First-principles data

## ordered Ga0.5Al0.5P in #115
PBEsol results
remark: doubtful
electron effective mass m*: 0.39 m₀

## wurtzite Si0.5Ge0.5, -2.4% (0001) biaxial strain
PBEsol results
remark: doubtful: the gap is so narrow that the bands may be inverted
electron effective mass m*: 0.25 m₀

## magnesium cyanamide (MgCN2) in #166, -1.2% (0001) biaxial strain
PBEsol results
electron effective mass m*: 0.94 m₀

## B2NP in P-4m2, -1% biaxial strain in the (001) plane
MS2 results
remark: doubtful
electron effective mass m*: 0.34 m₀

## wurtzite aluminum nitride
PBEsol results
electron effective mass m*: 0.30 m₀

## calcite-type scandium borate
LDA results
electron effective mass m*: 1.34 m₀

## rhombohedral sodium azide, uniaxial strain ε = +1% along [0001]
mBJ results
electron effective mass m*: 1.80 m₀

## calcite (calcium carbonate), uniaxial strain ε = +3% along [0001]
LDA results
remark: doubtful
electron effective mass m*: 1.82 m₀

## rock-salt strontium oxide in #225, (111) biaxial strain, ε_∥ = +1%, ε_⊥ = 0
PBEsol results
electron effective mass m*: 0.50 m₀
measured: unstrained SrO (Fm-3m): electron mass 0.77 m_e (polaron, Hall mobility)

## wurtzite ZnO in P63mc, at 5 GPa
r²SCAN results
electron effective mass m*: 0.19 m₀
measured: ZnO (P63mc) at ambient pressure: electron mass 0.28 m_e (density-of-states)

## ScYN2 in #160
revPBE results
remark: doubtful
electron effective mass m*: 0.95 m₀

## NaTlO2 in #166, at p = 4.5 GPa
WC results
electron effective mass m*: 0.23 m₀

## In2AlPAs2 in I-4m2
LDA results
electron effective mass m*: 0.05 m₀

## GaAl2BN4 in #121
AM05 results
electron effective mass m*: 0.38 m₀

## CdCl2-type cadmium bromide, under uniaxial strain of +4.5% in the [11-20] direction, other dimensions fixed
r2SCAN+D3(BJ) results
electron effective mass m*: 0.30 m₀

## berndtite (tin disulfide) in #164, (0001) biaxial strain, ε_∥ = +1.5%, ε_⊥ = 0
LDA results
electron effective mass m*: 0.36 m₀